Computed values

Task: estimate the DFT (r2SCAN) result for a neutral Mn-on-La antisite in La2MnIr3Si4 in P-4m2 (30-atom cell).
Answer: density of states N(E) averaged over approximately EF ± 0.4 eV 0.549 states/eV per atom, spin polarisation of the electronic states near the Fermi level -0.33 %, net magnetic moment of the simulation cell (spin only) 14.07 μB and maximum spin magnetic moment on a single atom 4.255 μB

Q: What does hybrid DFT (HSE06) give for substitutional sodium on the aluminum site (Na(Al)) (11-fold site) in Al3Cu2 in P-3m1 (1 in 27) (remark: doubtful)?
A: The substitutional energy is 0.74 eV.

Task: estimate the r²SCAN+D4 result for InGaAl3P5 in Imm2.
Answer: directionally averaged hole effective mass (harmonic mean) 0.323 mₑ

Q: What does r²SCAN+SOC give for Mo3Ta5(010) surface in C2/m (4.8 Å film)?
A: The workfunction is 3.66 eV.

Q: What does r²SCAN+SOC give for Ba5GaMg4 in P4/mmm (remark: doubtful)?
A: The density of states N(E) averaged over approximately EF ± 0.2 eV is 0.749 states/eV per atom.

Q: What does DFT (r2SCAN) give for a neutral aluminum-on-carbon antisite defect (Al(C)) (site 1 of 3) in AlC3HfTi5 in R3m (40-atom cell)?
A: The average nearest-neighbor outward relaxation at the defect site is 0.244 Å and the largest displacement magnitude among host-lattice atoms is 0.358 Å.

Q: What does HSE06+D3 give for antimony trisulfide in P21/c?
A: The calculated minimum direct band gap is 2.589 eV.
As measured, Sb2S3 (Pnma) has a smallest direct gap of 1.72 eV (single crystal, optical absorption).

Task: estimate the rSCAN result for marcasite iron disulfide(100) surface (11.0 Å film) (remark: doubtful: it includes the strain energy of another functional's geometry).
Answer: specific surface energy 2.06 J/m^2

Q: What does optPBE-vdW give for Au substituting for Ni (site 2 of 3) in Ni8In2Bi in P4/mmm (1 in 32) (remark: doubtful: it includes the strain energy of another functional's geometry)?
A: The substitutional energy is 0.13 eV.

Q: What does vdW-DF-cx give for Au2SbSn(11-20) surface in R3m (4.1 Å film) (remark: doubtful: it includes the strain energy of another functional's geometry)?
A: The specific surface energy is 0.76 J/m^2.

Task: estimate the DFT (PBEsol) result for a (111) thin film of CmPd3 (about 7 Å thick, with Pb for the outermost Cm).
Answer: spin polarisation of the electronic states near the Fermi level -1.11 % and maximum spin magnetic moment on a single atom 6.557 μB

Q: What does r²SCAN+D3(BJ) give for a neutral Nb-on-Ti antisite in Ti2Nb2C3 in P-1 (28-atom cell, from the pure elements)?
A: The defect formation enthalpy ΔHf is 0.41 eV.